1. Mo(110) with one threefold-site O atom per two top-layer Mo atoms (2×1 periodicity), surface Mo atom (bonded to O and 10 Mo, and to O of the adsorbate; 1.1 Å below the adsorbate-free surface's top heavy atom; one of 3 alike) beside reacted Ti(OiPr)4 (split into C9H21O3Ti (on Mo and O) and C3H7O (on Mo)), coverage 0.55 per nm²: r2SCAN ΔSCF on r2SCAN+rVV10 geometries (remark: its lab check passed, but had no case like this; other products may be lower) core-level Mo 3d5/2 binding energy (from the Fermi level, calibrated to one measured line) 228.20 eV, core-level Mo 3d5/2 binding-energy shift (relative to the substrate's own line) 0.31 eV, initial-state part of the Mo 3d5/2 shift (relative to the substrate's own line) 0.43 eV, final-state (screening) part of the Mo 3d5/2 shift (relative to the substrate's own line) -0.12 eV